When Pd3Se2 [R32] (at 7.5 GPa) is calculated with MGGAC, the calculated Eg is 0.00 eV.

We ran BEEF-vdW on CaAuAs [P63mc] and found that its Hill shear modulus is 23.79 GPa, its Young's modulus E in the Hill approximation is 62.11 GPa, its elastic stiffness c11 is 120.9 GPa, its elastic stiffness c12 is 74.16 GPa, its elastic stiffness c13 is 17.78 GPa and its elastic stiffness c33 is 66.17 GPa.

We ran HSE06 on triclinic BaB₂SiTe₆ [P1, #1] and found that its calculated Eg is 2.02 eV.

We ran MACE-MPA-0 (machine-learned potential) on tetragonal TaNiCu₂ intermetallic [P4mm, #99] (remark: doubtful: it relaxed to a cell whose proportions differ from the given one's by over 8%) and found that its lowest Γ-point phonon frequency excluding acoustic modes (imaginary reported as negative) is 85.88 cm^-1.

When cubic Nb₆PtSn intermetallic [Pm-3, #200] is calculated with PET-MAD-S 1.6 (machine-learned potential), the cell volume per atom is 18.0 Å³/atom.

When tetragonal Zr₆Ti₄AgPd intermetallic [I4/mmm, #139] is calculated with PET-MAD-S 1.6 (machine-learned potential), the compression modulus is 90 GPa.

We ran HSE06 on monoclinic lead platinum oxide PbPtO₄ [P2/m, #10] (remark: doubtful) and found that its calculated min. direct gap is 1.753 eV.

When orthorhombic NbRuMo₂ intermetallic [Imm2, #44] is calculated with HSE12s, the cell volume per atom is 15.4 Å³/atom.

We ran HSE06 on orthorhombic zirconium cobalt germanide Zr₃Co₄Ge₄ [Immm, #71] (-2.4% biaxial strain parallel to (001)) and found that its cell volume per atom is 14.1 Å³/atom.

When trigonal Mg₃Cd₃Se₅Te [P3m1, #156] (-2.4% strain applied along the [0001] axis) is calculated with r2SCAN, the cell volume per atom is 28.3 Å³/atom.

We ran PBEsol on tetragonal lanthanum silver tin germanide LaAg₂SnGe [I4mm, #107] and found that its compression modulus is 85 GPa.

We ran HSE06 on trigonal K₂Mg₂Si₂O₇ [P-31m, #162] (pressure: 1.5 GPa) and found that its cell volume per atom is 11.2 Å³/atom.

We ran PBEsol on orthorhombic Ag₄Zn intermetallic [Immm, #71] (remark: without LO-TO splitting) and found that its highest phonon wavenumber at q = 0 (without LO–TO splitting) is 170 cm^-1.

When Ti3TeS5 [Cm] is calculated with rVV10, the density of states within about 0.4 eV of the Fermi energy is 0.633 states/eV per atom, the Hill shear modulus is 19.12 GPa, the Young's modulus E in the Hill approximation is 49.59 GPa, the highest zone-center phonon frequency of the computed cell is 375.8 cm^-1 and the ν (Hill average) is 0.297.

We ran OFR2 on Hf3TaCN3 [Pm-3m] and found that its density of states within about 0.2 eV of the Fermi energy is 0.301 states/eV per atom.

When triclinic AgZnVS₃O [P1, #1] is calculated with PBEsol+U (remark: doubtful: this method may have relaxed the cell to another structure than the given one), the cell volume per atom is 20.2 Å³/atom.

When cubic perovskite RbMgCl₃ (+0.5% biaxial strain parallel to (110)) is calculated with WC, the total energy per atom referenced to zero strain is 0.267 meV per atom and the average in-plane stress (tensile positive) is 0.317 GPa.

When Bi2Te3-type In₂Te₃ (uniaxial [0001] strain of +2.4%, laterally clamped) is calculated with r²SCAN+D3(BJ) (remark: without LO-TO splitting), the highest phonon wavenumber at q = 0 (without LO–TO splitting) is 157 cm^-1.

When trigonal magnesium cadmium zinc telluride Mg₃CdZn₄Te₈ [P3m1, #156] is calculated with PET-OMAD-S (machine-learned potential), the elastic stiffness c44 is 13.12 GPa, the ν (Hill average) is 0.327, the polycrystalline P-wave velocity is 3.547 km/s, the vt (polycrystal) is 1.800 km/s and the elastic-constant Debye temperature TD is 191.8 K.

We ran OFR2 on tetragonal gallium aluminum antimonide Ga₂AlSb₃ [I-4m2, #119] (+2.4% strain applied along the [100] axis) and found that its total energy per atom referenced to zero strain is 4.920 meV per atom and its σ_uniaxial (tensile > 0) is 1.948 GPa.

We ran r2SCAN on BaCu2O4 [I41/a] (remark: doubtful) and found that its electron effective mass is 7.80 m_0.

We ran r²SCAN+D3(BJ) on monoclinic BaHfAs₂O₈ [C2/m, #12] and found that its calculated Eg is 4.89 eV.

When ScIrSi3 [I4mm] is calculated with PET-OMat-S (machine-learned potential) (remark: without LO-TO splitting), the highest phonon wavenumber at q = 0 (without LO–TO splitting) is 448 cm^-1.

When tetragonal beryllium silver titanium selenide BeAg₂TiSe₄ [I-42m, #121] is calculated with PBEsol, the cell volume per atom is 22.6 Å³/atom.